First-principles data

formula & space group & system & functional & elastic Debye temperature [K] & experimental value \\
\hline
bct Sn & I4/mmm & - & LDA & 149.9 & Sn (phase not stated): Debye temperature 200 K (metallic tin) \\
Ge1 O4 Ti1 & #65 & on the lattice of SnGeO4 & PBE & 654.9 & - \\
Al2 As8 Ga5 In1 & #8 & - & PET-OMat-S+D3(BJ) (machine-learned potential) & 314.5 & - \\
NbRu2Al & P4/mmm & - & LDA & 489.4 & - \\
Ga2 In1 O6 Sc1 & #164 & - & PBE & 542.2 & - \\
Cd2 Mg1 Se1 Te2 & #156 & - & PBE & 173.5 & - \\
Pt1 Se1 Te1 & #156 & - & rev-vdW-DF2 & 217.4 & - \\
C1 Ta1 W1 & #156 & - & PBEsol & 463.8 & - \\
N1 W1 & #194 & - & PET-OMAD-S (machine-learned potential) & 561.1 & - \\
α-Ti & P63/mmc & - & SevenNet-0 (machine-learned potential) & 182.8 & Debye temperature 430 K (hcp) \\
cubic perovskite SrCrO3 & Pm-3m & - & PBEsol & 662.6 & - \\
Li2 O6 Sb1 Ta1 & #148 & - & PBE & 598.8 & - \\
Al1 Ga1 P1 Sb1 & #156 & - & r2SCAN & 357.4 & - \\
Mg1 Nb2 O6 & #14 & - & SevenNet-0+D3(BJ) (machine-learned potential) & 509.0 & - \\
rock-salt InN & Fm-3m & - & GFN1-xTB (tight binding) & 425.8 & InN (P63mc): Debye temperature 660 K (calorimetric, fit over narrow temperature range, heat capacity Debye fit) \\
Cd2 Se1 Te1 & #115 & - & PET-MAD-S 1.6+D3(BJ) (machine-learned potential) & 163.4 & - \\
Si5 Sn1 & #12 & - & PET-OMat-S (machine-learned potential) & 457.0 & - \\
In5P4As & I-4 & - & r2SCAN & 291.0 & - \\
Nb1 P2 Ta1 & #25 & - & PBE & 491.0 & - \\
SrCaAsBr & Pmm2 & on the lattice of SrCaAsI & PBEsol & 102.4 & - \\
Al4 As3 P1 & #25 & - & GFN1-xTB (tight binding) & 353.0 & - \\
wurtzite InP & #186 & - & PBE+D3(BJ) & 288.7 & InP (zincblende, F-43m): Debye temperature 420 K (273 K, calorimetric) \\
Al5 As3 P1 Sb1 & #8 & - & GFN1-xTB (tight binding) & 319.2 & - \\
La1 Te1 & #221 & - & PET-MAD-S 1.6 (machine-learned potential) & 184.8 & La1 Te1 (NaCl type, Fm-3m): Debye temperature 175 K (calorimetric, from specific heat at helium temperatures) \\